First-principles data

compound & space group & system & theory & result \\
\hline
ScLiGe & P63mc & - & DFT-PBEsol & single-crystal elastic constant C33 121.9 GPa; single-crystal elastic constant C44 70.53 GPa; ν$_{H}$ 0.171; longitudinal wave velocity of the polycrystalline aggregate 6.130 km s⁻¹; S-wave velocity of the polycrystalline material 3.863 km s⁻¹; θ$_{D}$^el 495.8 K \\
rhombohedral LaHg & R$\bar{3}$m & - & DFT-PBEsol & single-crystal elastic constant C33 97.78 GPa; single-crystal elastic constant C44 13.99 GPa; frequency of the highest optical mode at Γ in the computed cell 97.23 1/cm; ν$_{H}$ 0.373; longitudinal wave velocity of the polycrystalline aggregate 2.838 km s⁻¹; S-wave velocity of the polycrystalline material 1.276 km s⁻¹ \\
tetragonal MgZnTe$_{2}$ & P$\bar{4}$m2 & -3% isotropic strain within the (001) plane & DFT-PBEsol & single-crystal elastic constant C33 73.04 GPa; single-crystal elastic constant C44 18.67 GPa; strain energy 9.818 meV per atom; ν$_{H}$ 0.358; longitudinal wave velocity of the polycrystalline aggregate 3.764 km s⁻¹; S-wave velocity of the polycrystalline material 1.768 km s⁻¹ \\
2H-CuInO$_{2}$ & - & - & DFT-PBEsol & single-crystal elastic constant C33 336.9 GPa; single-crystal elastic constant C44 17.13 GPa; ν$_{H}$ 0.376; longitudinal wave velocity of the polycrystalline aggregate 5.363 km s⁻¹; S-wave velocity of the polycrystalline material 2.393 km s⁻¹; θ$_{D}$^el 336.0 K \\
tetragonal TiTaWC$_{3}$ & I4mm & - & DFT-PBEsol & single-crystal elastic constant C33 704.5 GPa; single-crystal elastic constant C44 173.8 GPa; direction-averaged Drude plasma frequency 6.107 eV; ab-plane unscreened plasma frequency 6.946 eV; unscreened plasma frequency along c 3.922 eV; orientation-averaged ρλ product 9.422 10⁻¹⁶ Ω m² \\
tetragonal VWSi$_{4}$ & P4/mmm & - & DFT-PBEsol & single-crystal elastic constant C33 493.4 GPa; single-crystal elastic constant C44 217.7 GPa; direction-averaged Drude plasma frequency 3.546 eV; ab-plane unscreened plasma frequency 3.937 eV; unscreened plasma frequency along c 2.593 eV; orientation-averaged ρλ product 18.80 10⁻¹⁶ Ω m² \\
tetragonal CuGeP$_{2}$ & I$\bar{4}$2d & - & DFT-PBEsol & single-crystal elastic constant C33 124.6 GPa; single-crystal elastic constant C44 29.35 GPa; ν$_{H}$ 0.405 \\
tetragonal WTaGe$_{2}$Si$_{2}$ & P4mm & - & DFT-r2SCAN & single-crystal elastic constant C33 434.0 GPa; single-crystal elastic constant C44 193.6 GPa; direction-averaged Drude plasma frequency 3.925 eV; ab-plane unscreened plasma frequency 4.516 eV; orientation-averaged ρλ product 22.41 10⁻¹⁶ Ω m²; resistivity–mean free path product in the basal plane 17.07 10⁻¹⁶ Ω m² \\